Computed values

Calculations on the initial uptake of AsH3 with no inhibitor on bare (100) face of silicon (asymmetric dimers, p(2×2) periodicity) versus noncrystalline SiO2 carrying 4.1 OH groups per square nanometre (precursor at 10 Pa) with transition-state theory on r2SCAN+rVV10 (no better than guessing on published processes) (remark: this method missed its lab check on sticking probabilities; first steps on ideal surfaces, not a film's selectivity; one patch of a glass that a learned potential made; the limits are for a further step that takes 1 s or no time; the slab has a lower form; this approach missed its lab check on selectivity) yield a lower limit of log10 of the uptake rate on bare Si over that on SiO2 (400 °C) of 16.6, a lower limit of log10 of the uptake rate on bare Si over that on SiO2 (500 °C) of 13.9, a lower limit of log10 of the uptake rate on bare Si over that on SiO2 (600 °C) of 10.8, a upper limit of log10 of the uptake rate on bare Si over that on SiO2 (400 °C) of 20.5, a upper limit of log10 of the uptake rate on bare Si over that on SiO2 (500 °C) of 17.3 and a upper limit of log10 of the uptake rate on bare Si over that on SiO2 (600 °C) of 16.3.